DFT results

| compound | symmetry | method | calculated energy band gap [eV] | experiment |
|---|---|---|---|---|
| Bi2O3 | P-3m1, no. 164 | PBE0@PBE | 2.71 | Bi2O3 (cubic): band gap = 2.9 eV (300 K, approximate) |